crystal & symmetry & system & functional & result \\
\hline
4H-silicon carbide & - & Sc–vacancy defect pair (Sc$_{Si}$–Vac$_{C}$), 4H polytype, charge 0, spin 1/2, on the hexagonal site of C and the quasi-cubic site of Si, about Cs symmetry, nucleus: C with 4 Si at 1.87 to 1.90 Å, 4.9 Å from the atom with the most spin, mean of 2 alike & HSE06 & ¹³C isotropic hyperfine parameter a$_{iso}$ 19.4 MHz; dipolar ¹³C hyperfine coupling constant T (A∥ = a$_{iso}$ + 2T) 2.86 MHz; atomic spin population (Voronoi partitioning) 0.032 electrons; integrated s spin density inside the atomic PAW sphere 0.003 electrons; net p-electron spin within the atom's projector augmented-wave sphere 0.013 electrons \\
C & Fd-3m & S on C's site next to interstitial H, charge 0, spin 1/2, about Cs symmetry, nucleus: C with 3 C at 1.47 to 1.55 Å and 1 S at 1.71 Å, 1.71 Å from the atom with the most spin, mean of 2 alike & PBEsol on HSE06 geometries & ¹³C isotropic hyperfine parameter a$_{iso}$ 52.5 MHz; dipolar ¹³C hyperfine coupling constant T (A∥ = a$_{iso}$ + 2T) 6.09 MHz; atomic spin population (Voronoi partitioning) 0.069 electrons \\